Simulation summary

## V3Ru5 (space group #55), (1 0 0) face, 5.2 Å thick
vdW-DF-C09 results
remark: doubtful: it includes the strain energy of another functional's geometry
surface energy: 3.58 J/m2

## CdZnS2 (space group #8), (0 1 0) face, 7.9 Å thick
DFT (r2SCAN) results
surface energy: 0.47 J/m2